## the gas-phase reaction SiCl3(OSiH3) → SiCl2(OSiH3) + Cl
ωB97M(2)//PBE0-D3(BJ) results
bond dissociation enthalpy (BDE) at 298 K: 471.5 kJ/mol

## gas-phase reaction TaF2Cl3 → TaFCl3 + F
CCSD(T)//PBE0-D3(BJ) results
bond dissociation enthalpy (BDE) at 298 K: 543.7 kJ/mol

## gas-phase reaction GeMe3(OEt) → GeMe3 + OEt
CCSD(T)//PBE0-D3(BJ) results
remark: not checked against measurements
bond dissociation enthalpy (BDE) at 298 K: 401.7 kJ/mol

## the gas-phase reaction AlMe3(C2H4) → AlMe3 + C2H4
ωB97M-V//PBE0-D3(BJ) results
remark: this method missed its lab check; a ligand is only loosely held
bond dissociation enthalpy (BDE) at 298 K: 32.4 kJ/mol
free energy change ΔG for the reaction at 298 K, 1 bar: -10 kJ/mol
free energy change ΔG for the reaction at 500 K, 1 bar: -37 kJ/mol
free energy change ΔG for the reaction at 700 K, 1 bar: -63 kJ/mol

## gas-phase reaction AlMe3(NHMe2) → AlMe3 + HNMe2
CCSD(T)//PBE0-D3(BJ) results
bond dissociation enthalpy (BDE) at 298 K: 119.9 kJ/mol

## gas-phase reaction SbMe2(OiPr) → SbMe2 + OiPr
PBE0-D3(BJ) results
remark: not checked against measurements
bond dissociation enthalpy (BDE) at 298 K: 282.4 kJ/mol
entropy of reaction, ΔS_rxn (T = 298 K, P = 1 bar): 177 J/(mol K)

## the gas-phase reaction Se(OH) → Se + OH
r2SCAN-D4//PBE0-D3(BJ) results
remark: not checked against measurements
bond dissociation enthalpy (BDE) at 298 K: 276.7 kJ/mol

## gas-phase reaction NbF5(SMe2) → NbF5 + Me2S
ωB97M(2)//PBE0-D3(BJ) results
remark: not checked against measurements
bond dissociation enthalpy (BDE) at 298 K: 90.3 kJ/mol

## gas-phase reaction Si(NMe2)(OMe)3 → Si(OMe)3 + NMe2
ωB97M-V//PBE0-D3(BJ) results
remark: not checked against measurements
bond dissociation enthalpy (BDE) at 298 K: 435.6 kJ/mol
free energy change ΔG for the reaction at 298 K, 1 bar: 378 kJ/mol
free energy change ΔG for the reaction at 500 K, 1 bar: 338 kJ/mol
free energy change ΔG for the reaction at 700 K, 1 bar: 300 kJ/mol

## gas-phase reaction AsF2 → AsF + F
PBE0-D3(BJ) results
bond dissociation enthalpy (BDE) at 298 K: 437.2 kJ/mol
entropy of reaction, ΔS_rxn (T = 298 K, P = 1 bar): 119 J/(mol K)

## gas-phase reaction ZnCl(OMe) → Zn(OMe) + Cl
PBE0-D3(BJ) results
bond dissociation enthalpy (BDE) at 298 K: 428.0 kJ/mol
entropy of reaction, ΔS_rxn (T = 298 K, P = 1 bar): 132 J/(mol K)

## gas-phase reaction SeMePh → SeMe + Ph
PBE0-D3(BJ) results
remark: not checked against measurements
bond dissociation enthalpy (BDE) at 298 K: 306.6 kJ/mol
entropy of reaction, ΔS_rxn (T = 298 K, P = 1 bar): 170 J/(mol K)